{"compound": "Zr3C2N", "space_group": "C2/c", "method": "r²SCAN", "interband ε2 (3 eV)": 8.7, "interband ε2 (5 eV)": 11}
{"compound": "AlNi2Ca2", "space_group": "C2/c", "method": "r²SCAN", "interband ε2 (3 eV)": 9.4, "interband ε2 (5 eV)": 3.0}
{"compound": "Mo5Ta6Si", "space_group": "Immm", "method": "r²SCAN", "interband ε2 (0.5 eV)": 77, "interband ε2 (0.75 eV)": 56, "interband ε2 (1 eV)": 41, "interband ε2 (1.25 eV)": 38, "interband ε2 (1.5 eV)": 38, "interband ε2 (2 eV)": 29}
{"compound": "Zn3AuPtNiZr3", "space_group": "P-6", "method": "r²SCAN", "interband ε2 (3 eV)": 14, "interband ε2 (5 eV)": 9.3}
{"compound": "ThAs", "space_group": "Pm-3m", "method": "r²SCAN", "interband ε2 (3 eV)": 21, "interband ε2 (5 eV)": 14}
{"compound": "Ag5TeS6", "space_group": "C2/m", "method": "r²SCAN", "interband ε2 (3 eV)": 11, "interband ε2 (5 eV)": 6.1}
{"compound": "Al3Zn2Sr", "space_group": "P6/mmm", "method": "r²SCAN", "interband ε2 (0.5 eV)": 73, "interband ε2 (0.75 eV)": 54, "interband ε2 (1 eV)": 33, "interband ε2 (1.25 eV)": 21, "interband ε2 (1.5 eV)": 21, "interband ε2 (2 eV)": 26}
{"compound": "Y6Ru5Zn", "space_group": "Cmmm", "method": "r²SCAN", "interband ε2 (0.5 eV)": 82, "interband ε2 (0.75 eV)": 58, "interband ε2 (1 eV)": 40, "interband ε2 (1.25 eV)": 23, "interband ε2 (1.5 eV)": 18, "interband ε2 (2 eV)": 13}
{"compound": "AgSrSb2", "space_group": "Pnma", "method": "r2SCAN+rVV10", "interband ε2 (3 eV)": 8.1, "interband ε2 (5 eV)": 7.9}
{"compound": "Ru2V3Nb", "space_group": "Cmmm", "method": "r²SCAN", "interband ε2 (3 eV)": 29, "interband ε2 (5 eV)": 12}
{"compound": "Sn2RhMgSr", "space_group": "P4/nmm", "method": "r²SCAN", "interband ε2 (3 eV)": 7.3, "interband ε2 (5 eV)": 4.8}
{"compound": "Pt12Si5", "space_group": "I4/m", "method": "r²SCAN", "interband ε2 (3 eV)": 13, "interband ε2 (5 eV)": 8.4}